DFT results

MgO (space group Fm-3m) was studied in PBE+D3(BJ), where its me* equals 0.35 m₀.
NaAsNF (space group No. 160) was studied in r2SCAN, where its me* equals 0.59 m₀.